Computed values

| compound | case | method | remark | isotropic ¹⁷O hyperfine constant A_iso [MHz] | oxygen-17 anisotropic hyperfine constant b, defined by A∥ = a + 2b [MHz] | C_Q(¹⁷O) [MHz] | Voronoi atomic spin population ρ [electrons] |
|---|---|---|---|---|---|---|---|
| hexagonal La2O3 | C-for-La substitution, charge +3, spin 1, about C1 symmetry, nucleus: O with 5 La at 2.70 to 2.79 Å and 2 O at 2.94 to 2.99 Å, with the most spin | PBEsol on HSE06 geometries | a lower, rearranged state exists; not fully relaxed | -9.38 | -41.5 | -9.84 | 0.603 |